First-principles data

DFT (LDA) gives YScIn₂N₄ (space group R3̄m) a mh* (harmonic average over directions) of 0.613 mₑ.